Simulation summary

Calculations on Ga2Ta3 [#127] with DFT (PBE) yield a lattice parameter a of 6.904 Å and a cell length c of 3.515 Å. Calculations on CGe3Si3Sn [#8] with DFT (PBE) yield a lattice parameter a of 12.74 Å, a cell length b of 3.789 Å, a cell length c of 6.787 Å, a mass density of 4.456 g/cm³, an average nearest-neighbor distance ⟨d_NN⟩ of 2.219 Å and an angle between the a and c axes of the conventional cell of 100.0 degrees. Calculations on iodine incorporated on the tellurium sublattice (next to 3 W) in NbTe4W [#187] (1 in every 16 substituted) with rev-vdW-DF2 yield a lattice parameter a of 3.602 Å, a cell length c of 13.82 Å, a mean dopant–neighbour distance over the 3 closest atoms of 2.773 Å and a relative variation of the volume per atom of -0.422 %. Calculations on a 2D sheet of AsPSi2 with DFT (PBE) yield a lattice parameter a of 3.609 Å, a cell length b of 20.99 Å and a geometric thickness (center to center of the outermost atoms) of 4.761 Å. Calculations on nickel incorporated on the cobalt sublattice in Co4NbTa [#216] (1 in every 16 substituted) with DFT (PBEsol) yield a lattice parameter a of 6.639 Å, a mean dopant–neighbour distance over the 6 closest atoms of 2.354 Å and a relative variation of the volume per atom of 0.081 %. Calculations on nitrogen incorporated on the oxygen sublattice (next to 1 Al, 1 La and 2 Y) in AlLaO6Y2 [#146] (8.33% N-doped) with DFT (r2SCAN) yield a lattice parameter a of 5.619 Å, a cell length c of 14.85 Å, a mean dopant–neighbour distance over the 4 closest atoms of 2.260 Å and a relative variation of the volume per atom of 0.835 %. With PBE+D3(BJ), we obtain for S4TaW [#164] a lattice parameter a of 3.228 Å and a cell length c of 24.10 Å. Calculations on FeNiPdPt [#47] with DFT (PBEsol) yield a lattice parameter a of 3.620 Å, a cell length b of 3.787 Å and a cell length c of 3.807 Å. Calculations on a 2D sheet of Cl3Ti with DFT (PBE) yield a lattice parameter a of 6.078 Å and a geometric thickness (center to center of the outermost atoms) of 2.819 Å. Calculations on Si substituting for Sb in Al2AsSb [R3m] (6.25% Si) with DFT (PBEsol) yield a lattice parameter a of 4.167 Å, a cell length c of 20.60 Å, a mean dopant–neighbour distance over the 4 closest atoms of 2.423 Å and a relative variation of the volume per atom of -0.897 %. With DFT (LDA), we obtain for antimony incorporated on the niobium sublattice (site 1 of 2) in N4Nb2TaZr [#156] (doped at 1 in 8, biaxially strained by -2.4% in the (0001) plane) a lattice parameter a of 2.909 Å, a cell length c of 11.28 Å, a mean dopant–neighbour distance over the 6 closest atoms of 2.324 Å and a relative variation of the volume per atom of 1.296 %. With DFT (PBEsol), we obtain for Al4Cu3LiO8 [#5] a lattice parameter a of 7.449 Å, a cell length b of 7.562 Å and a cell length c of 6.394 Å.